First-principles data

* amorphous-phase InGaZnO4, reaction In-O + H2S → In-SH + H-O of one molecule with one In-O bond, one In–O bond (2.09 Å, chosen for a low saddle-point energy), In under attack 5-fold coordinated by O, leaving O shared by 1 Zn and 2 In at 93° and 132° to the bond: r²SCAN on r²SCAN+rVV10 geometries (remark: the same calculation in r2SCAN+rVV10 missed its lab check on reaction energies; a learned potential made the glass; other bonds change too; the search is unsure in glasses with a metal; the molecule falls apart with next to no barrier; includes a lasting rearrangement of the glass) energy of reaction from the separated gas molecule and glass, negative when energetically favored 0.38 eV
* SiO2 on the (0001) and (000-1) surfaces of 4H-SiC, Si atom (bonded to 3 O at 1.60 to 1.61 Å and 1 F at 1.60 Å; bonded to the added F; 2.6 Å into the amorphous SiO2 from the interface at the Si face (0001) of 4H-SiC) at an O vacancy with added F (charge 0; spin moment 1 μB; 1.0 Å into the amorphous SiO2 from the interface at the Si face (0001) of 4H-SiC) in a stack: PBEsol ΔSCF on HSE06 geometries (remark: atoms' shifts narrowly missed their lab check; one small model of the interface; the mean of any spin-split line; the frozen core made Si's shifts 12% too large in test molecules; includes this model's interface dipole) Si 2p binding energy shift with respect to the average in the interior of defect-free 4H-SiC 2.82 eV
* amorphous In-Ga-Zn oxide (In:Ga:Zn = 3:2:1), O atom (neighbours Ga at 1.87 Å (which has 5 O), In at 2.11 Å (6 O), In at 2.12 Å (6 O)), defect-free, quenched sample 7, 1 eV broadening, energy scale calibrated to ZnO's measured peak: LAK with a full core hole on r²SCAN geometries (remark: such values missed their lab check; a learned potential made the glass) rising-edge energy at 0.25 Mb in the O K-edge absorption spectrum 531.95 eV, center of mass of the O K-edge XAS spectrum between 528 and 548 eV 538.42 eV, O K-edge XAS peak position (1st of 2 peaks) 534.3 eV, O K-edge absorption peak energy (2nd of 2 peaks) 538.3 eV
* monoclinic HfO2(010) between W(110) electrodes with 5.6 more O per nm², Hf atom (bonded to 6 O at 2.03 to 2.17 Å; 2.0 Å from the defect's centre; 2.8 Å into the monoclinic HfO2(010) from the electrode's outer plane) at an O vacancy (1.8 Å into the monoclinic HfO2(010) from the electrode's outer plane) in a stack: LAK ΔSCF on r²SCAN geometries (remark: atoms' shifts narrowly missed their lab check; one small model of the interface; a final state screened by an electron from the metal, up to 1 eV under the poorly screened one; the shift's zero is unsure by a few tenths of an eV; the frozen core made Hf's shifts 21% too large in test molecules) binding-energy shift of the Hf 4f photoelectron line from its mean position in defect-free m-HfO2(010) at 3–5.5 Å from the metal -0.82 eV
* elementary step SiHCH3* → CH3* + SiH* over (Ni,Si)-terminated NiSi(010) indexed with b < a < c: harmonic transition-state theory on r²SCAN+rVV10//rev-vdW-DF2 (remark: the same calculation in rev-vdW-DF2 missed its lab check on barriers) log10 of the forward rate constant in s⁻¹ at 200 °C 3.2, log10 of the forward rate constant in s⁻¹ at 300 °C 4.9, log10 of the forward rate constant in s⁻¹ at 400 °C 6.0, common logarithm of the rate constant of the back reaction in s⁻¹ per site, at 300 °C and unit coverages 4.5
* amorphous gallium zinc oxide with an atomic Ga:Zn ratio of 2:1, Ga atom (bonded to 4 O; 3.52 Å from the defect) at interstitial H (charge +1; as a hydroxyl; nearest metals Ga at 2.5 Å, Zn at 2.6 Å, Ga at 3.2 Å, Zn at 3.3 Å and Ga at 3.3 Å): r2SCAN meta-GGA (remark: such values missed their lab check; a learned potential made the glass; includes a lasting rearrangement of the glass) C_Q (e²qQ/h) of ⁷¹Ga 13.2 MHz, quadrupole asymmetry parameter η 0.10
* c-Si (Fd-3m) at a substitutional Mn doping level of 3.9×10²⁰ cm⁻³ (atomic fraction 0.781%), periodic dopants in charge state q = 0, undoped lattice parameters from r2SCAN, w/o SOC: TASK on r²SCAN geometries (remark: not checked against measurements; its carriers are neither clearly free nor bound; the valence band edge is ill-defined) computed lowest maj.-spin in-gap IB mean energy, E − E_VBM 0.10 eV, computed EIB,bottom − EV for the lowest majority-spin impurity band in the gap -0.04 eV, computed lowest majority-spin in-gap IB top above the VBM 0.61 eV, occupation of the lowest majority-spin impurity-derived band between the VBM and CBM 92 %, localization on Mn of the lowest majority-spin impurity band in the gap 29 %, projection onto Mn's neighbours of the lowest-lying spin-majority in-gap impurity band 28 %
* bare Ge(100) slab with p(2×2) dimer buckling, Cl atom (bonded to Mo, and to Ge of the surface; one of 4 alike) of intact adsorbed MoOCl4, adsorption density 0.78 nm⁻²: PBEsol ΔSCF on r²SCAN+rVV10 geometries (remark: its lab check passed, but had no case like this; at best metastable, as a reacted form is lower) Cl 2p3/2 binding energy (referenced to the vacuum level of the adsorbate-free surface, calibrated to one measured line) 203.91 eV
* amorphous In-Ga-Zn oxide (In:Ga:Zn = 1:3:6), In atom (bonded to 5 O; 2.87 Å from the defect) at an O vacancy holding two H (charge 0; as two H on metals; the missing O was bonded to 3 In and 1 Zn; nearest metals Zn at 2.3 Å, In at 2.3 Å, In at 2.4 Å, In at 2.5 Å and In at 3.0 Å): r2SCAN meta-GGA (remark: not checked against measurements; a learned potential made the glass; with the core hole its sign may differ) In 1s binding energy shift without final-state effects, relative to the In average in the defect-free film 0.04 eV, initial-state In 1s core-level binding energy shift relative to the same atom in the defect-free structure 0.11 eV
* dissociation of adsorbed CH3CHCHC(CH3)O into adsorbed CH3CCHC(CH3)O and H on the Al/Ru-terminated RuAl(110) surface: harmonic transition-state theory on optB88-vdW//rev-vdW-DF2 (remark: the same calculation in rev-vdW-DF2 missed its lab check on barriers) log10 of the forward rate constant in s⁻¹ at 200 °C 7.8, log10 of the forward rate constant in s⁻¹ at 300 °C 8.8, log10 of the forward rate constant in s⁻¹ at 400 °C 9.5, common logarithm of the rate constant of the back reaction in s⁻¹ per site, at 300 °C and unit coverages 8.0, log10 of the fraction of gas-phase collisions with the surface that lead to reaction at 300 °C 0.0
* CH3 on Ru(0001) at an initial Cp coverage of 1.9 nm⁻², 1.59 nm² surface supercell: rev-vdW-DF2 (remark: this method missed its lab check on clean surfaces; the clean surface's cell may differ in width) weakening of adsorption relative to the clean surface (positive if weaker) 0.16 eV
* reaction Hf(MeCp)2(NH)* → Hf(MeCp)(NH)* + (MeCp)* on Hf/N-terminated HfN(100): r²SCAN+rVV10//rev-vdW-DF2 (remark: the same calculation in rev-vdW-DF2 missed its lab check; an adsorbate's ring lies on the surface, and has nearly left its metal) activation energy from the adsorbed reactant 0.28 eV